An ordered monolayer of the thiol C18H38S (R-SH → RS* + ½ H2, R = octadecyl) on bare CoSi2(111), ending in a Si-Co-Si trilayer (5.47 molecules per square nanometre, with 2 in the computational cell) was studied in r²SCAN+rVV10 on rev-vdW-DF2 geometries (remark: not checked against measurements), where its reaction energy per molecule (from the uncoated surface and the gas, negative if favourable) equals -1.72 eV and its work function of the uncoated surface equals 5.33 eV.
Within optB88-vdW on rev-vdW-DF2 geometries, an ordered monolayer of the carboxylic acid C7H5F9O2 (R-COOH → RCOO* + ½ H2, R = 1H,1H,2H,2H-perfluorohexyl) on clean Pt(111) (3.75 molecules per square nanometre, with 1 in the computational cell) (remark: not checked against measurements) is found to have a reaction energy per molecule (from the uncoated surface and the gas, negative if favourable) of -0.97 eV.
An ordered monolayer of the phosphonic acid C4H11O3P (R-PO(OH)2 → RPO3H* + ½ H2, R = butyl) on Ta-terminated (0001) face of θ-TaN (3.36 molecules per square nanometre, with 1 in the computational cell) was studied in rev-vdW-DF2 (remark: not checked against measurements; the uncoated surface has a lower, rebuilt form; a packing that reacted further is lower, so the layer may not last), where its reaction energy per molecule (from the uncoated surface and the gas, negative if favourable) equals -3.23 eV and its reaction energy per area (from the uncoated surface and the gas, negative if favourable) equals -10.9 eV/nm².
An ordered monolayer of the carboxylic acid C8H8O2 (R-COOH → RCOO* + H*, R = benzyl, H* on a surface anion) on bare Cu2O(111) (3.23 molecules per nm², 1 per cell) was studied in r²SCAN+rVV10 on rev-vdW-DF2 geometries (remark: not checked against measurements; a non-stoichiometric surface may be more stable; protons moved, so the layer isn't quite the equation's product; includes a rearrangement of the surface), where its reaction energy per molecule (from the uncoated surface and the gas, negative if favourable) equals -2.02 eV.
An ordered monolayer of the carboxylic acid C12H24O3 (R-COOH → RCOO* + H*, R = 11-hydroxyundecyl, H* on a surface anion) on bare GaN(10-10) (3.04 molecules per nm², 1 per cell) was studied in BEEF-vdW on rev-vdW-DF2 geometries (remark: not checked against measurements), where its reaction energy per molecule (from the uncoated surface and the gas, negative if favourable) equals -3.99 eV.
An ordered monolayer of the phosphonic acid C6H2F5O3P (R-PO(OH)2 → RPO3H* + ½ H2, R = pentafluorophenyl) on bare Au(111) (3.43 molecules per nm², 2 per cell) was studied in rev-vdW-DF2 (remark: not checked against measurements; without the herringbone reconstruction), where its reaction energy per molecule (from the uncoated surface and the gas, negative if favourable) equals -0.74 eV, its reaction energy per area (from the uncoated surface and the gas, negative if favourable) equals -2.5 eV/nm² and its work function of the uncoated surface equals 5.47 eV.
An ordered monolayer of the thiol C6HF5S (R-SH → RS* + ½ H2, R = pentafluorophenyl) on clean Al(111) (3.63 molecules per square nanometre, with 2 in the computational cell) was studied in optB88-vdW on rev-vdW-DF2 geometries (remark: not checked against measurements; a thicker slab binds a little more weakly), where its reaction energy per molecule (from the uncoated surface and the gas, negative if favourable) equals -1.66 eV.
Within r²SCAN+rVV10 on rev-vdW-DF2 geometries, an ordered monolayer of the thiol C4H10S (R-SH → RS* + ½ H2, R = butyl) on bare Ti(0001) (5.39 molecules per nm², 2 per cell) (remark: not checked against measurements; r2SCAN+rVV10's magnetism here may be an artefact; without spin, though the layer may be magnetic) is found to have a reaction energy per molecule (from the uncoated surface and the gas, negative if favourable) of -3.28 eV.
Within rev-vdW-DF2, an ordered monolayer of the carboxylic acid C13H26O2 (R-COOH → RCOO* + ½ H2, R = dodecyl) on clean ZrN(100) surface (3.18 molecules per square nanometre, with 1 in the computational cell) (remark: not checked against measurements) is found to have a reaction energy per molecule (from the uncoated surface and the gas, negative if favourable) of -3.78 eV, a reaction energy per area (from the uncoated surface and the gas, negative if favourable) of -12.0 eV/nm² and a work function of the uncoated surface of 2.73 eV.
Within rev-vdW-DF2, an ordered monolayer of the alkene C9H10 (Ge-H* + R-CH=CH2 → Ge-CH2CH2R*, R = benzyl) on Ge(100)-(2×1), with one H on each dimer atom (3.13 molecules per nm², 2 per cell) (remark: not checked against measurements) is found to have a reaction energy per molecule (from the uncoated surface and the gas, negative if favourable) of -1.71 eV and a reaction energy per area (from the uncoated surface and the gas, negative if favourable) of -5.3 eV/nm².
Within BEEF-vdW on rev-vdW-DF2 geometries, an ordered monolayer of the phosphonic acid C11H25O4P (R-PO(OH)2 → RPO3H* + H*, R = 11-hydroxyundecyl, H* on a surface anion) on bare AlN(10-10) (4.32 molecules per nm², 2 per cell) (remark: not checked against measurements; protons moved, so the layer isn't quite the equation's product; the molecules pull a cation off the surface, and may etch it) is found to have a reaction energy per molecule (from the uncoated surface and the gas, negative if favourable) of -6.01 eV.
An ordered monolayer of the thiol C2H6S (R-SH → RS* + H*, R = ethyl, H* on a surface anion) on bare wurtzite ZnO(10-10) (3.98 molecules per nm², 2 per cell) was studied in BEEF-vdW on rev-vdW-DF2 geometries (remark: not checked against measurements), where its reaction energy per molecule (from the uncoated surface and the gas, negative if favourable) equals -1.72 eV.